{"compound": "intermetallic ScCd₃", "system": "(0001) surface slab, about 10 Å thick, with Mg for the outermost Cd", "method": "DFT (PBEsol)", "average nearest-neighbor distance [Å]": 2.990, "vertical height h between the lowest and highest atoms [Å]": 7.520, "minimum distance d_min from a substitution site to any atom in the rest of the slab [Å]": 3.090}
{"compound": "zinc silicon nitride (112̄0)", "space_group": "P3m1", "system": "4.6 Å film", "method": "DFT (PBE)", "average nearest-neighbor distance [Å]": 1.767, "film thickness (nucleus to nucleus) [Å]": 3.473, "smallest interatomic separation [Å]": 1.649}
{"compound": "intermetallic Ni₃Sn₄ (001)", "space_group": "C2/m", "system": "5.1 Å film", "method": "DFT (PBE)", "average nearest-neighbor distance [Å]": 2.563, "film thickness (nucleus to nucleus) [Å]": 3.027, "smallest interatomic separation [Å]": 2.539}
{"compound": "iridium platinum silicide IrPtSi₂", "space_group": "P2₁/m", "system": "(010) surface plane, 3.5 Å film", "method": "DFT (PBEsol)", "average nearest-neighbor distance [Å]": 2.346, "film thickness (nucleus to nucleus) [Å]": 2.422, "smallest interatomic separation [Å]": 2.335}
{"compound": "zinc-blende ZnS (110)", "space_group": "F4̄3m", "system": "9.5 Å film", "method": "DFT (PBEsol)", "average nearest-neighbor distance [Å]": 2.278, "film thickness (nucleus to nucleus) [Å]": 7.855, "smallest interatomic separation [Å]": 2.245}
{"compound": "intermetallic GdPd₃ (111)", "space_group": "Pm3̄m", "system": "7.1 Å film", "method": "DFT (PBEsol)", "average nearest-neighbor distance [Å]": 2.828, "film thickness (nucleus to nucleus) [Å]": 4.826, "smallest interatomic separation [Å]": 2.815}
{"compound": "Al₂PAs (112̄0)", "space_group": "P3m1", "system": "7.9 Å film", "method": "DFT (PBEsol)", "average nearest-neighbor distance [Å]": 2.359, "film thickness (nucleus to nucleus) [Å]": 6.530, "smallest interatomic separation [Å]": 2.309}
{"compound": "ceria (CeO₂)", "space_group": "Fm3̄m", "system": "(111) surface plane, 6.2 Å film", "method": "DFT (PBEsol)", "average nearest-neighbor distance [Å]": 2.295, "film thickness (nucleus to nucleus) [Å]": 4.579, "smallest interatomic separation [Å]": 2.278}
{"compound": "zinc metasilicate (100)", "space_group": "C2/m", "system": "17.8 Å film", "method": "DFT (PBE)", "average nearest-neighbor distance [Å]": 1.810, "film thickness (nucleus to nucleus) [Å]": 17.10, "smallest interatomic separation [Å]": 1.658}
{"compound": "intermetallic AgCuAl₃ (112̄0)", "space_group": "P3m1", "system": "4.3 Å film", "method": "DFT (PBE)", "average nearest-neighbor distance [Å]": 2.583, "film thickness (nucleus to nucleus) [Å]": 2.545, "smallest interatomic separation [Å]": 2.530}
{"compound": "WRuO4", "space_group": "Cmmm", "system": "(010) surface, 3.4 Å film", "method": "DFT (PBEsol)", "average nearest-neighbor distance [Å]": 1.932, "film thickness (nucleus to nucleus) [Å]": 2.589, "smallest interatomic separation [Å]": 1.897}
{"compound": "tantalum pentoxide (010)", "space_group": "Pmmn", "system": "6.5 Å film", "method": "DFT (PBEsol)", "average nearest-neighbor distance [Å]": 1.927, "film thickness (nucleus to nucleus) [Å]": 4.527, "smallest interatomic separation [Å]": 1.878}